Compound & Case & Theory & Remark & Transition level above valence band of amorphous Al2O3 (+3/+2) [eV] \\
\hline
V_O + H near the interface of a-Al₂O₃ on a-SiO₂ & a-Al₂O₃ side of interface 1, d = 1.2 Å & TASK & one site in one model; a metastable level in HSE06; the passivant doesn't stay bonded at the defect; includes a wider rearrangement of the stack; its depth differs with its charge; the same calculation in HSE06 missed its lab check & 4.42 \\